{"compound": "CH2NCH adsorbed on Al/Cu-terminated η2-CuAl(001) (axes b < c < a)", "method": "r²SCAN+rVV10//rev-vdW-DF2", "remark": "the same calculation in rev-vdW-DF2 missed its lab check", "formation energy (against CH4(g), NH3(g) and H2(g)) [eV]": 2.66}
{"compound": "an O vacancy near the interface of amorphous SiO2 on monolayer MoS2", "system": "6.5 Å into the amorphous SiO2 from interface 2, at a site bonded to 2 Si, Fermi level at the VBM of monolayer MoS2, against O2 molecules", "method": "r²SCAN+rVV10", "remark": "one site in one model; not checked against measurements", "formation energy (charge 0) [eV]": 5.50}